First-principles data

MnBi₂Ta₂O₉ in Cmc2₁ / PBE+U / cell volume per atom 13.4 A^3/atom
MgIrRuCoC in Pmmm / r2SCAN+rVV10 / cell volume per atom 12.2 A^3/atom
Co3BSn in Pm-3m, +2.25% shear strain between [001] and [110] / v2-sregTM / theoretical band gap 0.00 eV
Ca₄Ni₄Al in C2/m / HSE06 hybrid DFT / cell volume per atom 20.6 A^3/atom
γ-MgH2 in Pbcn, +1.6% uniaxial strain along [010], other dimensions held / PBE0 / theoretical minimum direct band gap 5.704 eV
V₃GeSi₅ in I4mm / r2SCAN meta-GGA / cell volume per atom 12.9 A^3/atom
Zr8Cu2FeNi in P422, +1.8% shear strain between [001] and [110] / SevenNet-l3i5 (machine-learned potential) / elastic strain energy 0.306 meV per atom / τ 0.287 GPa
CsCl-type BaS, under 1.5 GPa / DFT (PBEsol) (remark: doubtful) / hole conductivity effective mass (directional harmonic mean) 0.416 m_e
LaPd4Zn in P-6m2 / SevenNet-0 (machine-learned potential) / lowest zone-center optical phonon frequency (negative if imaginary) -41.30 cm⁻¹
CuPbF₆ in P-3 / N12 (remark: doubtful: it includes the strain energy of another functional's geometry) / configurational energy (R-3 ordering taken as zero) 43.62 meV per atom
alpha-tetrathiafulvalene (C₆H₄S₄) in P2₁/c, under 1.5 GPa / rVV10 / hole conductivity effective mass (directional harmonic mean) 1.787 m_e
Ba2Cu2Cd2O5 in C2/m / DFT (PBEsol) (remark: doubtful) / mean electronic dielectric constant ε∞ 6.759 / n_avg (long-wavelength limit, mean over directions) 2.600